DFT results

- MgZrRu4 in F-43m, +2% biaxial strain in the (001) plane: r2SCAN+D3(BJ)-ATM average DOS within approximately ±0.2 eV of the Fermi level 1.044 states/eV per atom, elastic strain energy 5.250 meV/atom, average of the two in-plane principal stresses (tension taken as positive) 2.781 GPa